Simulation summary

With DD-PBE0 on HSE06 geometries, we obtain for a defect pair of a gallium-on-magnesium substitution and a nitrogen-on-oxygen substitution in MgO (magnesium oxide) (charge -1, spin 1/2, about C4v symmetry, nucleus: Mg with 1 N at 2.08 Å and 5 O at 2.12 to 2.13 Å, 3.98 Å from the atom with the most spin) (remark: this charge is never the stable one) a ²⁵Mg quadrupolar coupling constant C$_Q$ of -5.82 MHz and a site spin magnetisation (Voronoi-cell integration) of 0.010 electrons. Calculations on a defect pair of a substitutional magnesium impurity and a substitutional tin impurity in cubic diamond (carbon) (charge +2, spin 1, about C3v symmetry, nucleus: Mg with 9 C at 1.82 to 2.05 Å and 1 Sn at 2.25 Å, part of the defect, 3.73 Å from the atom with the most spin) with r2SCAN on HSE06 geometries (remark: probably depends on the cell's size) yield a ²⁵Mg quadrupolar coupling constant C$_Q$ of 5.64 MHz and a site spin magnetisation (Voronoi-cell integration) of 0.026 electrons. Calculations on In on Ga's site next to Mg on Ga's site in β-Ga2O3 (space group C2/m) (charge 0, spin 1/2, on the Ga site with 6 O at a mean 2.00 Å and the Ga site with 6 O at a mean 2.00 Å, about C1 symmetry, nucleus: Mg with 6 O at 1.97 to 2.16 Å, part of the defect, 2.13 Å from the atom with the most spin) with r2SCAN on HSE06 geometries yield a ²⁵Mg quadrupolar coupling constant C$_Q$ of 6.04 MHz and a site spin magnetisation (Voronoi-cell integration) of -0.005 electrons.